HISS gives the Ti_In-H complex near the amorphous Al₂O₃/bixbyite In₂O₃(001) interface (3.7 Å deep in bixbyite-phase In₂O₃, relative to interface 1) (remark: one site in one model; shallow levels aren't counted) a stable charge state with the Fermi level at the valence band maximum of bixbyite In₂O₃ of 2 e and a most stable charge state for E_F at the bixbyite In₂O₃ CBM of 1 e.